MgCr3VS8 [R3m] was studied in HSE06, where its theoretical band gap equals 0.83 eV.
Hf3 N1 Ta1 [Pm-3m] was studied in PBEsol, where its theoretical band gap equals 0.00 eV.
Within r2SCAN, Ti4RuRh [P4/mmm] (on the lattice of Zr4RuRh) is found to have a theoretical band gap of 0.00 eV.
Co1 Mo1 Ni2 Si5 [Imm2] (ε<sub>biax</sub> = +2% in the (100) plane) was studied in HLE17, where its theoretical band gap equals 0.00 eV.
F2 Te1 Th1 [Pmmn] was studied in r2SCAN, where its theoretical band gap equals 1.66 eV.
Within SOGGA, ordered Sb<sub>3</sub>Te<sub>0.5</sub>Se<sub>1.5</sub> [Pm] (ε<sub>biax</sub> = +1.2% in the (100) plane) is found to have a theoretical band gap of 0.00 eV.
Within HSE06, Cd2 S3 Sn1 [Immm] (in the Pb<sub>2</sub>SnS<sub>3</sub> lattice) is found to have a theoretical band gap of 0.59 eV.
Within HSE06, Pb2 S4 Sn1 Zn1 [P4/mmm] is found to have a theoretical band gap of 0.54 eV.
Br5 Ca1 Ti1 [C2/c] was studied in HISS, where its theoretical band gap equals 3.77 eV.
Within PBEsol, Ir1 Mn1 Zn4 [C2/m] (+1% strain applied along the [100] axis) is found to have a theoretical band gap of 0.00 eV.
Within r2SCAN+D3(BJ), Ag3 Cs1 F6 [Cmmm] is found to have a theoretical band gap of 0.00 eV.
Ba2 O6 Pb1 U1 [Fm-3m] was studied in HSE06, where its theoretical band gap equals 2.72 eV.
Pb1 Se3 Sn2 [Immm] (ε<sub>biax</sub> = +2.25% in the (001) plane) was studied in PBEsol+SOC (remark: doubtful: so small a gap may close between the k-points), where its theoretical band gap equals 0.04 eV.
C<sub>14</sub>H<sub>18</sub>Ag<sub>2</sub>Cl<sub>4</sub>N<sub>2</sub> [C2/m] (ε<sub>biax</sub> = -3% in the (001) plane) was studied in HISS, where its theoretical band gap equals 1.55 eV.
Within M11, O3 Pd1 Sr1 [P6<sub>3</sub>/mmc] (in the SrNiO<sub>3</sub> lattice) is found to have a theoretical band gap of 8.28 eV.
Within r2SCAN0, ordered RuAs<sub>1.5</sub>P<sub>0.5</sub> [Pm] (ε<sub>biax</sub> = +1.2% in the (001) plane) is found to have a theoretical band gap of 1.65 eV.
Within LDA+SOC, MnFe2Si [Fm-3m] (+1.5% biaxial strain in the (001) plane) is found to have a theoretical band gap of 0.00 eV.
Within HSE06, Mo1 Te4 Ti1 [P2/m] is found to have a theoretical band gap of 0.00 eV.
Within r2SCAN, ZnSbAs [P3m1] (-4.5% biaxial strain in the (0001) plane, other dimensions held) is found to have a theoretical band gap of 0.00 eV.
Ag4 Sc5 Sn1 [P4/mmm] was studied in WC, where its theoretical band gap equals 0.00 eV.
Within GW (G₀W₀@PBE), 3R delafossite YCuO<sub>2</sub> ((10-10) in-plane biaxial strain of +2.4%, no out-of-plane cell relaxation) is found to have a theoretical band gap of 3.76 eV. In experiments on unstrained YCuO2 (phase not stated), the optical gap is 3.5 eV.
Ca2 O6 Ti1 Zr1 [P4/mmm] was studied in evGW0@r2SCAN, where its theoretical band gap equals 4.09 eV.
Bi1 Cu4 In3 [Pmm2] was studied in HSE12, where its theoretical band gap equals 0.00 eV.
Within r2SCAN, Ge2 In4 La2 Rh1 [I4/mmm] is found to have a theoretical band gap of 0.00 eV.
Within PBEsol, Cr1 O6 Zn3 [R3] is found to have a theoretical band gap of 0.54 eV.
Within rev-vdW-DF2, HfTi4S10 [P-3m1] (-1.5% biaxial strain in the (0001) plane) is found to have a theoretical band gap of 0.00 eV.
Within N12-SX, Xe [Fm-3m] is found to have a theoretical band gap of 7.24 eV. Measurements on Xe (fcc, Fm-3m) find a band gap of 9.3 eV.
monoclinic vanadium(IV) telluride (ε<sub>biax</sub> = +2% in the (010) plane) was studied in BEEF-vdW, where its theoretical band gap equals 0.00 eV.
ScCuSO [R3m] was studied in PBEsol, where its theoretical band gap equals 1.02 eV.
ordered InP<sub>0.875</sub>Sb<sub>0.125</sub> [P-4m2] was studied in HSE06, where its theoretical band gap equals 1.03 eV.
Within r2SCAN+rVV10, ZrAlNi6 [P4/mmm] (on the lattice of ZrCoNi6) is found to have a theoretical band gap of 0.00 eV.
Within HSE06, Ge2 Ni2 U1 [I4/mmm] (ε<sub>biax</sub> = +1% in the (100) plane) is found to have a theoretical band gap of 0.00 eV. Experimentally, unstrained Ge2 Ni2 U1 (ThCr2Si2 type, I4/mmm) has a band gap of 0 eV (a metal, no gap).